{"compound": "HfCoSi", "space_group": "Pnma", "system": "W substituting for Hf, 1 in 8", "method": "MS-PBEl", "electronic density of states near the Fermi level (within about 0.4 eV) [states/eV per atom]": 0.586}
{"compound": "MoVS2Se2", "space_group": "Pm", "system": "neutral v_Se (site 1 of 4), 24-atom host supercell", "method": "LDA", "electronic density of states near the Fermi level (within about 0.4 eV) [states/eV per atom]": 0.260, "total spin moment m_s of the cell [μB]": 0.000, "largest atomic spin magnetic moment [μB]": 0.000}
{"compound": "WPd9Zn2", "space_group": "P4/mmm", "system": "Au_Pd (site 3 of 4), 5.56% Au doping", "method": "HSE06", "electronic density of states near the Fermi level (within about 0.4 eV) [states/eV per atom]": 0.345}
{"compound": "PdAl3", "space_group": "P21/m", "method": "LDA", "electronic density of states near the Fermi level (within about 0.4 eV) [states/eV per atom]": 0.278}